First-principles data

We ran r2SCAN on TiWRuAl$_{2}$ [I4mm] (uniaxially strained by -1% along [100]) and found that its average volume per atom is 14.7 A^3/atom.
We ran PET-MAD-S 1.6 (machine-learned potential) on TiSi (titanium monosilicide) [Cmmm] and found that its min. optical phonon freq. at Γ (imag. as negative) is 157.1 cm^-1.
When YAlO$_{3}$ (yttrium orthoaluminate) [R$\bar{3}$c] is calculated with HSE06@PBE, the calculated minimum direct band gap is 7.078 eV.
We ran PBEsol on cubic cesium silver indium chloride (uniaxially strained by +1% along [111]) (remark: doubtful) and found that its static k value is 10.0.